We ran r²SCAN+rVV10 on manganese replacing magnesium (MnMg) in Mg<sub>2</sub>PdZn<sub>5</sub> (space group I4/mmm, tetragonal) (1 out of 8) and found that its ΔE<sub>sub</sub> is -0.1 eV.